Calculated properties

Crystal & Space group & Case & Method & Remark & Result \\
\hline
TaN & P-6m2 & WC-type structure, in biaxial tension in (0001), equal strains in the plane, free along its normal & r²SCAN & past the first instability in r2SCAN & lowest normal-mode frequency of a small supercell at biaxial strain ε = 16% (centre-of-mass translations omitted, negative for an unstable mode) -1.39 THz \\
cubic Cu & Fm$\bar{3}$m, cubic & under uniaxial strain perpendicular to (110), in-plane lattice parameters fixed & r²SCAN & - & lowest phonon frequency at 12% tensile strain (small-supercell wavevectors, translational modes excluded, negative if imaginary) 1.18 THz \\